Task: estimate the dielectric-dependent range-separated hybrid r2SCAN result for W-site Se in free-standing 2H-WSe2 single layer.
Answer: favoured charge state q for E_F in the middle of the gap 0.00 e, stable charge state, max. 1 e and most negative thermodynamically stable charge -1 e

Q: What does rev-vdW-DF2 give for intralayer Mo_i in freestanding 1L-MoS2 (2H, biaxial strain ε = −2%)?
A: The favoured charge state q for E_F in the middle of the gap is 0.00 e.

Task: estimate the r2SCAN+rVV10 result for intralayer W_i in freestanding 1L-WS2 (2H, biaxial strain ε = −2%).
Answer: favoured charge state q for E_F in the middle of the gap 0.00 e